Crystal, Space group, System, Theory, Remark, Result
NaLiZn3O4, Cm, -, r²SCAN, -, V/N 11.4 A^3/atom
tetragonal PbVO3, -, "temperature: 300, mass of: Pb, mass: 50.9", "Boltzmann equation in r2SCAN+U, with Pb's mass set to 50.9", without scattering by spins, "b-axis lattice thermal conductivity κ_l at T = 300 K from Boltzmann transport theory in r2SCAN+U, with one element assigned a different mass 15.20 W/(m·K); c-axis lattice thermal conductivity at 300 K from the Boltzmann transport equation in r2SCAN+U with the atomic mass of one element modified 7.04 W/(m·K)"
PtSi2, Pnnm, -, "the Boltzmann equation for a metal (r2SCAN, scaled by Ziman's formula, with PBEsol's spin-orbit correction)", -, "phonon-limited resistivity at 77 K from the Ziman formula (r2SCAN, including any spin-orbit correction) 4.12 micro-ohm cm"
InZr3N2, P6_3/mmc, -, r²SCAN, -, density 7.39 g cm⁻³; ΔE vs. competing phases 26 meV/atom; cohesive energy per atom 6.28 eV per atom; N(E_F) 0.48 per eV per atom
Hf4BN3(01-18) slab, R-3m, -, r²SCAN, -, surface energy 1.61 J m-2
Ti4SiC2, P6_3/mmc, spin-orbit: if heavy, r²SCAN, -, "300 K resistivity of 8-nm-wide square nanowires from r2SCAN, corrected for spin-orbit interaction where applicable 39.4 micro-ohm cm"
Ca4GaSn3, Pmm2, -, G0W0 from r2SCAN, -, excited-electron lifetime at 2 eV from one-shot GW 5.2 fs; G₀W₀ IMFP for 2 eV electrons 2.29 nm; G₀W₀ IMFP for 5 eV electrons 0.5 nm; G0W0 hole lifetime at 2 eV 3.5 fs; G0W0 hole inelastic mean free path at 2 eV 1.3 nm
In3Te2, R-3m, -, r2SCAN+rVV10, -, V/N 30.1 A^3/atom
TaV3, Fm-3m, -, r²SCAN, -, "v_F (rms) 2.70 10⁵ m/s; plasma frequency along the a axis 3.76 eV; ħω_p,b 3.76 eV; c-axis plasma frequency 3.76 eV"
Bi3In5S12, P-1, -, HSE06, -, magnetic moment per atom 0.00 μB/atom
Sr4PdCu3, P-6m2, -, r²SCAN, -, intrinsic resistivity at 300 K 13.7 micro-ohm cm
Zr5In2C3, R-3m, -, r²SCAN, -, "300 K resistivity of 8-nm-wide square nanowires from r2SCAN, corrected for spin-orbit interaction where applicable 24.5 micro-ohm cm; electron transport relaxation time τ_tr at 300 K (Drude model, r2SCAN, incl. any SOC correction) 20.6 fs; phonon-limited resistivity at 77 K from the Ziman formula (r2SCAN, including any spin-orbit correction) 2.51 micro-ohm cm; ħω_p (r2SCAN, incl. any SOC correction) 3.55 eV; d ln ρ_e-ph/dT at T = 300 K (r2SCAN, SOC-corrected where applicable) 0.400 % per K; ratio of the resistivity along the least conductive direction to that along the most conductive 8.62"
PbNi2V2O8, I41cd, -, "r2SCAN+U, with HSE06's ε∞", -, highest zone-centre vibrational frequency including the LO shift 907 cm-1
Fe11Ti5O24, P1, -, "Meep, on r2SCAN+U with the gap of HSE06", -, WGP ER (λ = 248 nm) 25.0 dB; WGP transmission T (λ = 248 nm) 49 %
GaSbS4, P2/m, temperature: 300, Boltzmann equation in the hybrid HSE06+D3, -, "average lattice thermal conductivity at 300 K from the Boltzmann transport equation (HSE06) 7.20 W/(m·K); smallest eigenvalue of κ_lat (HSE06, phonon BTE, T = 300 K) 2.89 W/(m·K); anisotropy factor κ_lat(max)/κ_lat(min) at T = 300 K from the BTE with the HSE06 hybrid functional 3.48; mean relative phonon linewidth at 300 K (BTE, HSE06) 2.58 %; coherence (tunnelling) conductivity normalised to total κ_L at 300 K (HSE06 + BTE) 2.51 %"
FeNb3S6, P6_322, -, r²SCAN, -, magnetic moment per atom 0.00 μB/atom
Lu2Ru2O7, Fd-3m, -, r²SCAN, -, density 8.69 g cm⁻³; ΔE vs. competing phases -16 meV/atom; cohesive energy per atom 6.16 eV per atom
ordered AgGa0.5Al0.5Te2, I-4, -, Boltzmann equation in r2SCAN+rVV10, -, "proportion of κ_L due to wave-like phonon tunnelling at 300 K (Boltzmann equation, r2SCAN) 5.04 %; ratio of κ_L in the most conductive direction to that in the least conductive at 300 K (Boltzmann transport, r²SCAN) 1.08; worst-direction phonon thermal conductivity k_ph at 300 K (Boltzmann transport, r2SCAN) 1.51 W/(m·K); ⟨Γ/ω⟩ (phonon BTE, r2SCAN, 300 K) 2.90 %; lattice thermal conductivity (κ_xx + κ_yy + κ_zz)/3 at 300 K (r2SCAN, BTE) 1.59 W/(m·K)"
Sc3Ge4, Cmcm, "wavelength: 633, thickness: 10", "PBEsol, from the optical spectrum", -, Drude plasma frequency 3.16 eV
Rh3Cu(10-11) slab, R-3m, -, r²SCAN, -, workfunction 4.88 eV
Zn2Te3O8, C2/c, -, "AMSET without the carriers' screening of phonons (r2SCAN's bands fitted to HSE06's, with spin-orbit coupling)", -, electron mobility at 900 K (AMSET) 1 cm2/V·s; n-type PF_max at 900 K calculated with AMSET 2.1 μW/(cm K²); Seebeck coefficient calculated with AMSET at 900 K and an electron concentration of 10¹⁹ cm⁻³ -526 μV/K; peak dimensionless figure of merit for electron carriers at 900 K with an assumed phonon thermal conductivity κ_ph 0.18; electron mobility μ_e at 900 K along the second-highest-mobility axis (AMSET) 0.0 cm2/V·s; Fröhlich scattering rate for electrons in the pristine material at 900 K 1089.9 per ps
Cu7V6O19, P-1, -, r2SCAN+U, -, r2SCAN+U BTE phonon MFP at 50% thermal conductivity accumulation at 300 K 31.0 nm; relative weight of four-phonon processes in the scattering of heat-conducting phonons at 300 K (r2SCAN+U Boltzmann transport) 12.9 %
double perovskite Tb2NiMnO6, -, -, r2SCAN+U, -, incompressibility 196 GPa
Ca4Cu2O7, P2_1/c, -, phonons at Γ and the response to a field (r2SCAN+U), -, static dielectric constant ε_s (AMSET input) 17.3; effective energy of the polar optical phonons 46 meV
Ba3Al3N5, C2/c, temperature: 300, GGA-PBEsol, -, "relative contribution of four-phonon processes to the scattering of heat-carrying modes at 300 K, from the Boltzmann transport equation with the PBEsol functional 10.4 %; PBEsol BTE phonon MFP at 50% thermal conductivity accumulation at 300 K 5.6 nm"
LiMnVO4, Cmcm, "gap: HSE06, wavelength: 193, period: 100, width: 30, height: 200", "Meep, on r2SCAN+U with the gap of HSE06", -, WGP ER (λ = 193 nm) 41.3 dB; WGP transmission T (λ = 193 nm) 21 %
BaSiN2, Cmce, -, "strained cells' levels (r2SCAN, without spin-orbit coupling)", -, deformation potential constant for holes 3.0 eV
Pd5Cd2In, I4/mmm, -, GGA-PBEsol, -, phonon-limited electrical resistivity at 300 K in the lowest-resistivity direction 5.33 micro-ohm cm; ratio of the resistivity along the least conductive direction to that along the most conductive 1.38; Ziman resistivity ρ_e-ph at T = 77 K 1.23 micro-ohm cm; phonon-limited (1/ρ)(dρ/dT) at T = 300 K 0.350 % per K; Drude scattering time τ at 300 K 27.4 fs; Drude plasma frequency ω_p from PBEsol 5.23 eV
Mn5Fe2(010) slab, C2/c, -, r²SCAN, -, workfunction 4.27 eV
Mn5Co6Si(101) slab, Immm, -, r²SCAN, -, workfunction 4.26 eV
LaAl(001) slab, Cmcm, -, r2SCAN+rVV10, -, surface energy 1.18 J m-2
ZnMnFe4O8, F-43m, "gap: HSE06, wavelength: 589, thickness: 500", r2SCAN+U, -, calculated Kane energy parameter of the lowest vertical band-to-band transition 0.04 eV